bond cleavage in isolated BCl2(PH3)⁻ giving BCl2⁻ + PH3; ωB97M-V//ωB97X-D3(BJ) (remark: not checked against measurements); energy change on dissociation at 0 K 0.38 eV
anion dissociation (WH2F4⁻ → WHF4⁻ + H, gas phase); ωB97M-V//ωB97X-D3(BJ) (remark: not checked against measurements); energy change on dissociation at 0 K 2.29 eV